HSE06 run on α-Al2O3 (space group R-3c), oxygen-oxygen pair (O_i–O_i), charge +1, spin 1/2, about C1 symmetry, nucleus: Al with 6 O at 1.77 to 2.16 Å, 2.85 Å from the atom with the most spin (remark: the isotropic part lacks core polarization) finished: a_iso(²⁷Al) = -5.73 MHz, ²⁷Al anisotropic hyperfine constant b (A∥ = a + 2b) = 0.96 MHz
HSE06 run on wurtzite AlN (space group P63mc), C on N's site, charge 0, spin 1/2, about Cs symmetry, nucleus: Al with 4 N at 1.89 to 1.92 Å, 4.79 Å from the atom with the most spin (remark: the isotropic part lacks core polarization) finished: a_iso(²⁷Al) = 5.41 MHz, ²⁷Al anisotropic hyperfine constant b (A∥ = a + 2b) = 1.45 MHz